DFT results

| Crystal | Case | Functional | Remark | Result |
|---|---|---|---|---|
| β-Si3N4(0001) with NH2 and NH coverages of 6.0 and 6.0 nm⁻² | band of the scissor of NH2 bonded to Si (3 modes per cell) at the reacting site before the step N-H* + Si(nPr)(OMe)3 → N-Si(nPr)(OMe)2* + MeOH, 1.5 nm² cell | rev-vdW-DF2 | not checked against measurements | integrated IR absorption intensity per cell, polarised along the surface normal 87 km/mol |
| amorphous SiO2 with 4.1 OH/nm² | band of the bend of OH bonded to Si (mixed with the motion of the slab's own bonds; the 2nd highest in wavenumber of 3 such; one mode per cell) at the reacting site after the step O-H* + O-MoCl4* → (O)2MoCl3* + HCl (earlier: MoCl5 binds at O-H and loses Cl as HCl), 1.5 nm² cell | rev-vdW-DF2 | not checked against measurements; one small patch, and a learned potential made the glass; another conformer than in r2SCAN+rVV10; the product may have lower forms | integrated IR absorption intensity per cell, polarised along the surface normal 20 km/mol |
| Si0.5Ge0.5(100) surface with OH on the dimer Si and H on the dimer Ge, in a zigzag pattern along each row | band of the symmetric Si-C stretch of CH3 bonded to Si (mixed with the symmetric Si-O stretch of O bonded to two Si; the lower in wavenumber of 2 such; one mode per cell) at the reacting site after the step O-H* + SiMe3(NMe2) → O-SiMe3* + HNMe2, 1.2 nm² cell | PBEsol | not checked against measurements; one random arrangement of the alloy; the product may have lower forms; rough, from few k-points | total in-plane IR intensity per cell (both components added) 30 km/mol |
| hydroxylated monoclinic HfO2(001), with 7.6 bridging OH per nm² | band of the bend of OH bonded to two Hf (mixed with the antisymmetric Hf-O stretch of OH bonded to two Hf; symmetric Hf-O stretch of OH bonded to two Hf; the 4th highest in wavenumber of 5 such; one mode per cell) at the reacting site before the step O-H* + HfCl4 → O-HfCl3* + HCl, 1.1 nm² cell | PBEsol | not checked against measurements; less sure, as it couples to atoms that were held | integrated IR absorption intensity per cell, polarised along the surface normal 1.6 km/mol |
| pristine Rh(111) slab | band of the in-plane vibration of H bonded to three Rh (the lower in wavenumber of 2 such; one mode per cell) at the reacting site after the step H2O → OH* + H* (H2O dissociates at a bond to H), 1.0 nm² cell | r2SCAN+rVV10 | not checked against measurements; the product may have lower forms | integrated IR absorption intensity per cell, polarised along the surface normal 0.0 km/mol |
| pristine Mo(110) slab | band of the umbrella of CH3 bonded to Si (one mode per cell) at the reacting site after the step SiHMe3 → SiMe3* + H*, 1.1 nm² cell | PBEsol | not checked against measurements; the product may have lower forms | integrated IR absorption intensity per cell, polarised along the surface normal 2.4 km/mol |
| amorphous InGaZnO4 with 6.9 OH/nm² | band of the bend of OH bonded to Ga (the higher in wavenumber of 2 such; one mode per cell) at the reacting site before the step O-H* + HfCl4 → O-HfCl3* + HCl, 1.2 nm² cell | PBEsol | not checked against measurements; one small patch, and a learned potential made the glass; rough, from few k-points | total in-plane IR intensity per cell (both components added) 94 km/mol |
| Ge(001)-(2×1):Cl surface (termination intact outside the sites involved) | band of the bend of GeH bonded to three Ge (2 modes per cell) at the reacting site after the step SiH4(g) → SiH3* + H* (at the two atoms of one dimer (bare Ge and bare Ge)), 2.6 nm² cell | PBEsol | not checked against measurements; the product may have lower forms | integrated IR absorption intensity per cell, polarised along the surface normal 0.3 km/mol |
| Si(100)-(2×1) surface made up of H–Si–Si–NH2 dimers with all NH2 groups on one side of the row | band of the rock of NH2 bonded to Si (4 modes per cell) at the reacting site before the step N-H* + MoO2Cl2 → N-MoO2Cl* + HCl, 1.2 nm² cell | PBEsol | not checked against measurements | integrated IR absorption intensity per cell, polarised along the surface normal 0.0 km/mol |
| hydroxylated alpha-Al2O3 (1-102) carrying 4.1 × 10¹⁴ terminal and 4.1 × 10¹⁴ bridging OH per cm² | band of the rock of CH3 bonded to Si (the highest in wavenumber of 3 such; 3 modes per cell) at the reacting site after the step O-H* + SiMe3(NMe2) → O-SiMe3* + HNMe2, 1.2 nm² cell | r2SCAN+rVV10 | not checked against measurements; the product may have lower forms | integrated IR absorption intensity per cell, polarised along the surface normal 21 km/mol |
| bare GaAs(110) | band of the Ga-Cl stretch of Cl bonded to Ga (one mode per cell) at the reacting site after the step MoO2Cl2 → MoO2Cl* + Cl*, 1.4 nm² cell | PBEsol | not checked against measurements; the product may have lower forms | integrated IR absorption intensity per cell, polarised along the surface normal 5.9 km/mol |
| pristine Ir(111) slab | band of the skeletal bend at B bonded to two F and Ir (mixed with the Ir-F stretch of F bonded to Ir; the lower in wavenumber of 2 such; one mode per cell) at the reacting site before the step F* + BF2* → BF3 (earlier: BF3 dissociates at its bond to F), 1.0 nm² cell | r2SCAN+rVV10 | not checked against measurements | integrated IR absorption intensity per cell, polarised along the surface normal 1.9 km/mol |
| bare Ru(0001) | band of the rock of CH2 bonded to C and three Ru (one mode per cell) at the reacting site before the step Et* + H* → C2H6 (earlier: C2H6 dissociates at a bond to H), 1.0 nm² cell | r2SCAN+rVV10 | not checked against measurements | integrated IR absorption intensity per cell, polarised along the surface normal 0.1 km/mol |
| W(110), with half a layer of O in threefold hollows (2×1) | band of the antisymmetric deformation of CH3 bonded to Si (6 modes per cell) at the reacting site after the step SiMe3(NMe2) → SiMe3* + NMe2*, 1.1 nm² cell | r2SCAN+rVV10 | not checked against measurements; the product may have lower forms | integrated IR absorption intensity per cell, polarised along the surface normal 6.5 km/mol |
| pristine Cu(111) slab | band of the antisymmetric deformation of CH3 bonded to N (the lower in wavenumber of 2 such; one mode per cell) at the reacting site after the step SiMe3(NMe2) → SiMe3* + NMe2*, 0.9 nm² cell | rev-vdW-DF2 | not checked against measurements; the product may have lower forms | integrated IR absorption intensity per cell, polarised along the surface normal 0.0 km/mol |
| pristine Al(111) slab | band of the bend of CH bonded to two C and Ru (mixed with the bend of CH bonded to two C; the 3rd highest in wavenumber of 6 such; 3 modes per cell) at the reacting site after the step RuCp2 → Ru(C5H5)* + C5H5*, 1.1 nm² cell | PBEsol | not checked against measurements; the product may have lower forms | integrated IR absorption intensity per cell, polarised along the surface normal 0.1 km/mol |